First-principles data

According to r2SCAN+rVV10, Yb6Mg2Sb2Te5 (R-3m, #166) has a calculated band gap of 0.00 eV.